DFT results

DFT-r2SCAN gives an O atom (bonded to 2 In and 2 Zn; 3.42 Å from the defect) at an O vacancy holding one H (charge +1; as H on metal; the missing O was bonded to 2 In and 1 Ga; nearest metals Ga at 1.9 Å, In at 2.1 Å, In at 2.7 Å, In at 3.5 Å and In at 3.6 Å) in amorphous InGaZnO₄ (a-InGaZnO₄) (remark: such values missed their lab check; a learned potential made the glass) a ¹⁷O C_Q of -3.35 MHz and a quadrupolar asymmetry parameter ηQ of 0.28.